α-quartz SiO2(10-10), vicinal silanol density 7.6 nm⁻², band of the O-H stretch of OH bonded to Si (one mode per cell) at the reacting site after the step O-H* + HfCl4 → O-HfCl3* + HCl, 1.3 nm² cell by r²SCAN+rVV10 (remark: such values missed their lab check in r2SCAN+rVV10; the product may have lower forms) → vibrational frequency in the harmonic approximation 3792 1/cm, anharmonic wavenumber estimated from a Morse potential 3607 1/cm, ν̃_harm with H replaced by ²H 2761 1/cm
hydroxylated α-Al2O3(0001) (15.3 bridging OH/nm²), band of the O-H stretch of hydrogen-bonded OH bonded to two Al (the higher in wavenumber of 2 such; one mode per cell) at the reacting site before the step O-SiMe3* + AlMe3 → O-AlMe2* + SiMe4 (earlier: SiMe3(NMe2) binds at O-H and loses NMe2 as HNMe2), 1.4 nm² cell by r²SCAN+rVV10 (remark: such values missed their lab check in r2SCAN+rVV10) → vibrational frequency in the harmonic approximation 3861 1/cm, ν̃_harm with H replaced by ²H 2809 1/cm